Crystal, Symmetry, System, Functional, Remark, Surface energy σ [J/m^2]
monoclinic silver indium molybdate(010) surface, C2, -, DFT-r2SCAN, may be polar, 0.50
tetragonal VCrIr2(221) surface, P4/mmm, -, DFT-r2SCAN, -, 2.74
monoclinic Sn16Sb(BF4)7F28(10-1) surface, Cm, -, r²SCAN+rVV10, perhaps lowered by a distortion, 0.17
orthorhombic ordered Ba0.25Sr0.75TiO3(120) surface, Pmm2, -, DFT-r2SCAN, -, 1.15
monoclinic VP2O7(111) surface, C2/c, -, r²SCAN+U, -, 0.86
orthorhombic ZrMnSi(210) surface, Pnma, -, DFT-r2SCAN, -, 1.89
rhombohedral Ti2FeCoSb2(01-18) surface, R3m, -, DFT-r2SCAN, -, 1.67
tetragonal Ga4SnSb2S(112) surface, I-42m, -, r²SCAN+rVV10, may be polar, 0.75
orthorhombic Sr2BN2F(210) surface, Pnma, -, DFT-r2SCAN, -, 0.59
rhombohedral ordered MgTe0.5Se0.5(11-20) surface, R3m, -, r²SCAN+rVV10, -, 0.49
HfPdGa2, Pnma, (101) surface, DFT-r2SCAN, -, 1.54
tetragonal SmZn12(112) surface, I4/mmm, -, DFT-r2SCAN, -, 1.14
orthorhombic RbSn3Te4(110) surface, Cmmm, -, r²SCAN+rVV10, -, 0.26
tetragonal Zr3Pt4Sb4(101) surface, I-42m, -, DFT-r2SCAN, -, 1.43
Ca2La3Ge3, P63/mcm, (11-20) surface, DFT-r2SCAN, -, 0.90
Mg2Nb5O9, P4/mmm, (001) surface, DFT-r2SCAN, -, 0.45